{"compound": "langasite Ba3Fe3NbSi2O14", "method": "HSE06 hybrid DFT", "remark": "the magnetic order is undecided", "magnetic moment [μB/atom]": 0.22}
{"compound": "Ag2In2GeSe6", "space_group": "Cc", "method": "r2SCAN+rVV10", "magnetic moment [μB/atom]": 0.00}
{"compound": "Ag18CoN6Se5O18", "space_group": "P3", "method": "r2SCAN meta-GGA", "magnetic moment [μB/atom]": 0.02}
{"compound": "Sr4MoO6", "space_group": "R-3c", "method": "r2SCAN+rVV10", "magnetic moment [μB/atom]": 0.00}
{"compound": "lithium borocarbide (LiBC)", "space_group": "P6_3/mmc", "method": "HSE06 hybrid DFT", "magnetic moment [μB/atom]": 0.00}
{"compound": "LaFeIrSi2", "space_group": "I-4m2", "method": "r2SCAN meta-GGA", "magnetic moment [μB/atom]": 0.00}
{"compound": "Mg16Cd7SnTe8Se16", "space_group": "Pm", "method": "HSEsol", "magnetic moment [μB/atom]": 0.00}
{"compound": "YCuO3", "space_group": "Pnma", "method": "r2SCAN meta-GGA", "magnetic moment [μB/atom]": 0.00}
{"compound": "γ-indium sesquiselenide", "space_group": "P6_1", "method": "r2SCAN meta-GGA", "magnetic moment [μB/atom]": 0.00}
{"compound": "Al2CTe", "space_group": "I-42d", "method": "r2SCANh", "magnetic moment [μB/atom]": 0.00}
{"compound": "Y7NbSi8O28", "space_group": "P1", "method": "r2SCAN meta-GGA", "remark": "the magnetic order is undecided", "magnetic moment [μB/atom]": 0.05}
{"compound": "BiPtSe", "space_group": "P2_13", "method": "r2SCAN meta-GGA", "magnetic moment [μB/atom]": 0.00}